Simulation summary

Q: What does r²SCAN give for BaSiN2 (#64)?
A: The shear modulus G is 41 GPa and the modulus of elasticity in tension is 108 GPa.

Task: estimate the r²SCAN result for LaRhHg (#63).
Answer: shear modulus G 23 GPa and modulus of elasticity in tension 63.7 GPa

Task: estimate the r²SCAN+U result for Fe23O25 (#2).
Answer: shear modulus G 68 GPa and modulus of elasticity in tension 179 GPa
In experiments on Fe0.92O (alloy, wüstite, Fm-3m), the shear modulus is 46.1 GPa (single crystal, 298 K, Hill average from single-crystal moduli).

Q: What does r²SCAN give for lithium hexahydroxostannate (#14)?
A: The shear modulus G is 26 GPa and the modulus of elasticity in tension is 66 GPa.

Q: What does r²SCAN give for Y4Ni2Zn3 (#10)?
A: The shear modulus G is 30 GPa and the modulus of elasticity in tension is 79 GPa.

Task: estimate the r²SCAN result for Zr2MoIn (#123).
Answer: shear modulus G 48 GPa and modulus of elasticity in tension 127 GPa

Task: estimate the r²SCAN result for perovskite-type CdVO3.
Answer: shear modulus G 88 GPa and modulus of elasticity in tension 232 GPa

Q: What does r²SCAN+U give for Li4Ni3Ti3Nb2O16 (#1)?
A: The shear modulus G is 60 GPa and the modulus of elasticity in tension is 154 GPa.

Q: What does r²SCAN give for euclase (BeAlSiO4(OH))?
A: The shear modulus G is 101 GPa and the modulus of elasticity in tension is 249 GPa.

Q: What does r²SCAN give for Ag2Al2Te3Se (#5)?
A: The shear modulus G is 18 GPa and the modulus of elasticity in tension is 47 GPa.

Task: estimate the r²SCAN result for Hf2Ta2C3 (#12).
Answer: shear modulus G 157 GPa and modulus of elasticity in tension 384 GPa

Q: What does r²SCAN give for TaFeB3 (#63)?
A: The shear modulus G is 213 GPa and the modulus of elasticity in tension is 505 GPa.